{"formula": "monoclinic In4SSe2Te", "sg": "Cm", "xc": "PET-OMAD-S+D3(BJ) (machine-learned potential)", "remark": "without LO-TO splitting", "top optical phonon [cm⁻¹]": 273}
{"formula": "CoCuSi4", "sg": "R-3m", "xc": "MACE-MPA-0 (machine-learned potential)", "remark": "without LO-TO splitting", "top optical phonon [cm⁻¹]": 298}
{"formula": "tetragonal CoFe2Ni", "sg": "P4/mmm", "xc": "LDA", "remark": "without LO-TO splitting", "top optical phonon [cm⁻¹]": 285}
{"formula": "rhombohedral HoSb2Sc", "sg": "R-3m", "xc": "MACE-MPA-0 (machine-learned potential)", "remark": "without LO-TO splitting", "top optical phonon [cm⁻¹]": 214}
{"formula": "orthorhombic NiSn8Zn", "sg": "C222", "xc": "PBE", "remark": "without LO-TO splitting", "top optical phonon [cm⁻¹]": 157}
{"formula": "orthorhombic ordered NiGe0.5Si0.5", "sg": "Pmn21", "xc": "SevenNet-0 (machine-learned potential)", "remark": "without LO-TO splitting", "top optical phonon [cm⁻¹]": 340}
{"formula": "monoclinic C5W6", "sg": "C2/m", "xc": "PBEsol", "remark": "without LO-TO splitting", "top optical phonon [cm⁻¹]": 732}
{"formula": "hexagonal C2GaV", "sg": "P63mc", "xc": "PET-OMAD-S (machine-learned potential)", "remark": "without LO-TO splitting", "top optical phonon [cm⁻¹]": 841}
{"formula": "orthorhombic CHf4N", "sg": "Cmmm", "xc": "SevenNet-l3i5 (machine-learned potential)", "remark": "without LO-TO splitting", "top optical phonon [cm⁻¹]": 424}
{"formula": "monoclinic ClGa2ITe2", "sg": "P2/m", "xc": "PBE+D3(BJ)", "remark": "without LO-TO splitting", "top optical phonon [cm⁻¹]": 354}
{"formula": "monoclinic ordered Ge0.5Si0.5P", "sg": "Cm", "xc": "PET-OMat-S+D3(BJ) (machine-learned potential)", "remark": "without LO-TO splitting", "top optical phonon [cm⁻¹]": 489}
{"formula": "orthorhombic PdPtSi2", "sg": "Pmn21", "xc": "PET-OMAD-S (machine-learned potential)", "remark": "without LO-TO splitting", "top optical phonon [cm⁻¹]": 396}
{"formula": "orthorhombic HfPtSi2", "sg": "Pmc21", "xc": "PET-MAD-S 1.6 (machine-learned potential)", "remark": "without LO-TO splitting", "top optical phonon [cm⁻¹]": 368}
{"formula": "HgZnSeTe", "sg": "P3m1", "xc": "PBEsol", "remark": "without LO-TO splitting", "top optical phonon [cm⁻¹]": 175}
{"formula": "orthorhombic ordered CuCl0.5Br0.5", "sg": "Pmc21", "xc": "PBEsol", "remark": "without LO-TO splitting", "top optical phonon [cm⁻¹]": 250}
{"formula": "Na2Ag3Cl5", "sg": "C2/m", "xc": "PET-OMAD-S (machine-learned potential)", "remark": "without LO-TO splitting", "top optical phonon [cm⁻¹]": 199}
{"formula": "trigonal CuInTe2", "sg": "P3m1", "xc": "PBE", "remark": "without LO-TO splitting", "top optical phonon [cm⁻¹]": 181}
{"formula": "orthorhombic Ni2Pd3PtSi3", "sg": "Amm2", "xc": "SevenNet-l3i5 (machine-learned potential)", "remark": "without LO-TO splitting", "top optical phonon [cm⁻¹]": 382}
{"formula": "monoclinic CdMgO4Zn2", "sg": "Cm", "xc": "MACE-MPA-0 (machine-learned potential)", "remark": "without LO-TO splitting", "top optical phonon [cm⁻¹]": 521}
{"formula": "rhombohedral ordered Ga0.4Al0.6As", "sg": "R3m", "xc": "PET-MAD-S 1.6+D3(BJ) (machine-learned potential)", "remark": "without LO-TO splitting", "top optical phonon [cm⁻¹]": 392}
{"formula": "Ta2MoCo", "sg": "Fm-3m", "xc": "EAM (force field)", "remark": "without LO-TO splitting", "top optical phonon [cm⁻¹]": 197}
{"formula": "ZrTiCu2", "sg": "P4/mmm", "xc": "MACE-MPA-0 (machine-learned potential)", "remark": "without LO-TO splitting", "top optical phonon [cm⁻¹]": 201}
{"formula": "orthorhombic FeNiPt", "sg": "Imm2", "xc": "EAM (force field)", "remark": "without LO-TO splitting", "top optical phonon [cm⁻¹]": 259}
{"formula": "trigonal As2Ga2InSb", "sg": "P3m1", "xc": "PET-OMAD-S (machine-learned potential)", "remark": "without LO-TO splitting", "top optical phonon [cm⁻¹]": 243}